Calculated properties

Crystal & System & Theory & Remark & Bond-averaged Cl-Y ICOHP for added Cl atoms with Y coordination number 3 [eV] & Mean ICOBI per Cl–Y bond, added Cl with 3 Y neighbors \\
\hline
hydroxylated bixbyite Y₂O₃(111) (3.1 bridging OH/nm²) after adsorption of 0.5 HCl/nm² & 1.94 nm² surface cell & r2SCAN+rVV10 & from a provisional projection & -1.80 & 0.27 \\